Computed values

orthorhombic AlCaCu (Pbcm) by r2SCAN => 450 nm reflectance 59 %, 550 nm reflectance 62 %, 633 nm reflectance 66 %, 650 nm reflectance 67 %